In7GaAs6Sb2 (Pm) by HSE06 hybrid DFT -> calculated largest energy gap near the Fermi level 0.206 eV, calculated E_LUMO − E_HOMO 0.206 eV